DFT results

## ordered BBr1.5I1.5 [Pm, no. 6], pressure: 8 GPa
MACE-MPA-0+D3(BJ) (machine-learned potential) results
volume: 25.4 Å³ per atom

## La4RhAu2In [R-3m, no. 166], pressure: 1.5 GPa
PET-MAD-S 1.6 (machine-learned potential) results
volume: 25.7 Å³ per atom

## SrMg2Ti2O7 [P1, no. 1]
DFT-r2SCAN results
formation energy: -3.26 eV per atom

## Nb3WMo3 [Fmm2, no. 42], -1.5% [010] uniaxial strain
DFT-r2SCAN results
volume: 16.5 Å³ per atom

## Zr4Ag [C2/m, no. 12]
PET-OMAD-S (machine-learned potential) results
lowest optical phonon at the zone centre (negative if imaginary): 88.77 cm⁻¹

## CaCuO2 [Cmmm, no. 65], +1.5% [001] uniaxial strain
TM results
density of states within about 0.2 eV of the Fermi level: 0.273 states/eV per atom

## Hf2ZrMoO8 [P-42m, no. 111]
DFT (LDA) results
remark: doubtful
hole mass (harmonic mean over directions): 1.308 m_e

## Ta2HfS2Se4 [P3m1, no. 156], pressure: 4 GPa
rev-vdW-DF2 results
volume: 20.8 Å³ per atom

## Ca2Ir4CdSi3 [P-4m2, no. 115]
AM05 results
density of states within about 0.2 eV of the Fermi level: 0.326 states/eV per atom

## BaLiSi [P63/mmc, no. 194]
MACE-MPA-0 (machine-learned potential) results
lowest optical phonon at the zone centre (negative if imaginary): 63.75 cm⁻¹

## Pb4Sn2S3Se3 [Cm]
DFT-HSE06 results
volume: 27.8 Å³ per atom

## Nb2MoPt [P4/mmm, no. 123]
DFT-PBEsol results
formation energy: -0.31 eV per atom

## PbGe4O9 [C2, no. 5], +2.4% [100] uniaxial strain
DFT-PBEsol results
remark: doubtful
hole mass (harmonic mean over directions): 2.934 m_e

## Pt2Cu3Al5 [P4/mmm], +3.6% uniaxial strain along [110]
HSE12s results
computed band gap: 0.00 eV

## Y2CoIr2Rh [C2/m, no. 12]
HISS results
volume: 16.8 Å³ per atom

## LaSb2O4Cl [P4/mmm, no. 123]
MGGAC results
electron effective mass: 0.31 electron masses

## Pb6SSeTe4 [Cm, no. 8], under biaxial strain of -2% in the (100) plane
DFT-HSE06 results
lattice constant a: 19.78 Å
lattice constant b: 4.409 Å
lattice constant c: 8.908 Å
density: 8.185 g/cm³
mean distance to the nearest neighbour: 3.051 Å
shortest distance from Se to its first shell of neighbours: 2.964 Å

## SnZnSSe [P63mc, no. 186], constrained to the HgZnSSe lattice
DFT (LDA) results
computed band gap: 0.00 eV

## Rb2I3BrF2 [Amm2, no. 38], Amm2 ordering, 0% unlike pairs
DFT-HSE06 results
energy relative to the I4mm order: 25.97 meV/atom

## C16H28N2O2Zn [C2, no. 5]
BEEF-vdW results
remark: doubtful: the cell isn't fully relaxed
computed band gap: 2.87 eV

## RuNiCu5Al [Pmm2, no. 25], pressure: 2 GPa
DFT (LDA) results
density of states within about 0.2 eV of the Fermi level: 0.757 states/eV per atom

## KHI2 [R-3m, no. 166]
DFT-r2SCAN results
computed band gap: 4.39 eV

## Ca3Sc2O6 [I4/mmm, no. 139]
DFT-r2SCAN results
volume: 13.8 Å³ per atom

## CaAg4P2 [R-3m, no. 166]
MS2 results
density of states within about 0.2 eV of the Fermi level: 0.101 states/eV per atom